V3Re3OsGe in #166 was studied in r2SCAN meta-GGA, where its E_f equals -0.25 eV atom⁻¹.

the Nb3GaSi5 (02-21) surface in #152 was studied in r2SCAN meta-GGA, where its E_surf equals 2.06 J m-2.

Within r2SCAN meta-GGA, InSnI3 in #62 is found to have a V/N of 40.9 Å^3/atom.

Within r2SCAN meta-GGA, the AuCO3 (201) surface in #63 (remark: perhaps lowered by a distortion) is found to have an E_surf of 0.11 J m-2.

the Li7Zn2P (10-14) surface in #160 was studied in GGA-PBEsol, where its E_surf equals 0.61 J m-2.

Cs3Sc8Zr4O8N8 in #150 was studied in r2SCAN meta-GGA, where its E_f equals -2.58 eV atom⁻¹.

Within r2SCAN meta-GGA, a neutral Se vacancy (V_Se) in La6Pd7Se3 in #123 (Se-rich conditions) is found to have a formation enthalpy of 4.80 eV.

The (110) surface of B33 TiNi in Cmcm (no spin) was studied in r2SCAN meta-GGA, where its E_surf equals 2.31 J m-2.

Al2Mo3N6 in #193 was studied in r2SCAN meta-GGA, where its calculated VBM–CBM gap equals 0.35 eV.

Tl4TiS4 in P21/c was studied in r²SCAN+rVV10, where its magnetic moment equals 0.00 μ_B/atom.

Hf2WTe2 in #139 was studied in r²SCAN+rVV10, where its V/N equals 23.1 Å^3/atom.

CoPd5Te4 in #5 was studied in r2SCAN meta-GGA, where its calculated VBM–CBM gap equals 0.00 eV.